Computed values

| crystal | space group | system | method | density of states within about 0.4 eV of the Fermi level [states/eV per atom] | interaction energy of the pair (negative for attraction) [eV] |
|---|---|---|---|---|---|
| Ti$_{12}$Al$_4$C$_7$P | Pm | dopants on nearby sites | r2SCAN | 0.341 | -0.309 |